DFT results

crystal, symmetry, functional, remark, result
AgGaCr2O8, No. 147, r2SCAN, has imaginary modes; without LO-TO splitting, highest zone-center phonon 1030 cm⁻¹
BiCdS2Br, No. 12, r2SCAN with spin–orbit coupling, -, "undoped Seebeck coefficient (best conducting, 900 K) -521 μV/K; undoped Seebeck coefficient (second, 900 K) 877 μV/K; undoped Seebeck coefficient (third, 900 K) 374 μV/K"
RbTiBr3, No. 2, r2SCAN+U+rVV10, -, formation energy -1.71 eV per atom
MgFeCrO4, No. 91, r2SCAN+U, -, highest phonon frequency 681 cm-1; highest longitudinal phonon frequency at gamma 672 cm-1; mean phonon frequency 395 cm-1; Debye temperature of the mean phonon frequency 758 K; widest phonon gap 28 cm-1; zero point energy 73.5 meV/atom